compound & symmetry & case & theory & remark & surface energy γ [J/m²] & observed \\
\hline
L12 Pt3Pb & Pm-3m & (110) surface & DFT-r2SCAN & - & 1.1 & - \\
NbBi$_{15}$Lu$_{16}$O$_{48}$ & P1 & (011) surface & DFT-r2SCAN & - & 0.7 & - \\
Co$_5$Fe$_{11}$ & P4/mmm & (100) surface & DFT-r2SCAN & - & 2.8 & - \\
Ba3Rh4Sn4 & I-43m & (110) surface & DFT-r2SCAN & - & 0.8 & - \\
CoSr$_4$O$_6$ & R$\bar{3}$c & (10$\bar{1}$0) surface, non-spin-polarized & r2SCAN+rVV10 & - & 1.4 & - \\
SnPdPr & P$\bar{6}$2m & (11$\bar{2}$1) surface & DFT-r2SCAN & - & 1.0 & - \\
Ca2CdAs2 & Cmc21 & (010) surface & DFT-r2SCAN & - & 0.8 & - \\
VOsTe$_3$ & P2$_1$/m & (301) surface & r2SCAN+rVV10 & - & 0.3 & - \\
InSc$_3$N$_2$ & P6$_3$/mmc & (10$\bar{1}$0) surface & r2SCAN+rVV10 & - & 1.5 & - \\
Ir$_2$Mn$_2$Ca$_3$O$_{12}$ & P1 & (001) surface & DFT-r2SCAN & - & 1.1 & - \\
CuPd$_2$Ca$_3$ & Pnma & (102) surface & DFT-r2SCAN & - & 0.7 & - \\
NiHg$_7$Cs$_8$H$_8$F$_{48}$ & Cm & (111) surface, non-spin-polarized & DFT-r2SCAN & - & 0.2 & - \\
ReW$_2$Ti & Immm & (001) surface & DFT-r2SCAN & - & 3.3 & - \\
InK$_3$Sb$_2$ & Ibam & (010) surface & r2SCAN+rVV10 & - & 0.2 & - \\
IrLa$_4$ & I4$_1$/amd & (103) surface & DFT-PBEsol & - & 0.8 & - \\
C15 Pt$_2$Ca & Fd$\bar{3}$m & (311) surface & DFT-r2SCAN & - & 1.4 & - \\
Au & Fm-3m & (211) surface & RPBE & - & 0.6 & Au (fcc, Fm-3m): mean surface energy 1.4 J/m² \\
BZO & I4/mcm & (110) surface & DFT-r2SCAN & - & 1.2 & - \\
Ni$_2$NdSrGe$_4$ & Amm2 & (100) surface, non-spin-polarized & DFT-r2SCAN & - & 1.1 & - \\
Sn$_7$PbBe$_8$As$_{12}$P$_4$ & P1 & (230) surface & DFT-r2SCAN & may be polar & 0.9 & - \\
Sn$_3$In$_3$Ca$_2$ & Pmmm & (111) surface & DFT-r2SCAN & perhaps lowered by a distortion & 0.5 & - \\
cristobalite-like germanium(IV) selenide & I$\bar{4}$2d & (100) surface & r2SCAN+rVV10 & - & 0.5 & - \\
SrScF5 & C2/c & (11-1) surface & DFT-r2SCAN & - & 0.6 & - \\
La$_{10}$Sb$_3$Te$_3$ & P$\bar{6}$2m & (10$\bar{1}$0) surface & r2SCAN+rVV10 & - & 1.0 & - \\